We ran DD-PBE0 + transition-state theory with r2SCAN prefactors on a V_O with two trapped H atoms in a-InGaZnO4 quenched at 3 K/ps (avg. over sites) (remark: a learned potential made the glass; not checked against measurements; in r2SCAN it would probably ionise first at some sites) and found that its log10(Γ/s⁻¹) of the minimum-barrier 2 H(metal) → H2 transition, q = 0, T = 100 °C is -3.3, its log10(Γ/s⁻¹) of the minimum-barrier 2 H(metal) → H2 transition, q = 0, T = 250 °C is 1.5 and its log10(Γ/s⁻¹) of the minimum-barrier 2 H(metal) → H2 transition, q = 0, T = 400 °C is 4.1.